According to r²SCAN, a tantalum substitutional on hafnium (TaHf) (14-fold site) in Hf6CoP2 (space group No. 157) (1 in every 18 substituted) has an electronic DOS in a window of about ±0.4 eV centered on the Fermi energy of 0.625 states/eV per atom.
According to MACE-MPA-0 (machine-learned potential), Ti5CuNi2 (space group No. 139) has a Hill shear modulus of 38.81 GPa, an E_VRH of 105.8 GPa, a frequency of the highest optical mode at Γ in the computed cell of 258.3 cm⁻¹, a Poisson's ratio (Hill) of 0.363, an isotropic aggregate V_P of 5.458 km/s and a transverse wave speed c_T in a polycrystalline solid of 2.529 km/s.
According to GGA-PBEsol, a (110) film of Ru2Rh2NiAl5 (about 8 Å thick) has a unit cell dimension a of 4.202 Å, a lattice parameter b of 14.59 Å, an average nearest-neighbor distance of 2.505 Å and a vertical distance between the top and bottom atoms of 6.344 Å.
According to r²SCAN, MoRhCo2(11-20) surface (space group No. 156) (5.3-Å-thick slab) has an E_surf of 2.4 J m-2.
At the r²SCAN level, Y2InP (space group No. 166) shows a unit cell dimension a of 3.918 Å and a c-axis lattice parameter of 23.76 Å.
According to AM05, Mg3Y4Ru2(110) surface (space group No. 10) (13.6-Å-thick slab) (remark: doubtful: it includes the strain energy of another functional's geometry) has an E_surf of 1.3 J m-2.
At the HSE level, NbW3Mo8(010) surface (space group No. 65) (9.4-Å-thick slab) (remark: doubtful: it includes the strain energy of another functional's geometry) shows an E_surf of 3.8 J m-2.
According to optPBE-vdW, SrCuIn3(100) surface (space group No. 107) (9.0-Å-thick slab) (remark: doubtful: it includes the strain energy of another functional's geometry) has an E_surf of 0.7 J m-2.
According to SevenNet-0+D3(BJ) (machine-learned potential), SrCa2In4O9 (space group No. 155) has a volume per atom of 14 Å³/atom.
According to GGA-PBEsol, a copper substitutional on silver (CuAg) (site 2 of 2) in AgAl5 (space group No. 156) (1 in every 8 substituted) has an electronic DOS in a window of about ±0.4 eV centered on the Fermi energy of 0.375 states/eV per atom.
At the rVV10 level, a neutral Se interstitial in Se (space group P212121) (32-atom cell, from the pure elements) shows an E_form of 0.2 eV.
At the HSE level, a neutral native zinc interstitial (Zn_i) in Zn7SSe6 (space group No. 44) (vs. pure elements, 28 atoms/cell) shows an E_form of 3.2 eV.